O-vacancy defect in a-InGaZnO4 cooled at 270 K ps⁻¹, realization no. 8 of the 168-atom cell
functional: DD-PBE0
remark: a learned potential made the glass; not checked against measurements; corrected for the glass's own relaxation
long-range migration barrier from the deepest site (charge +2): 1.27 eV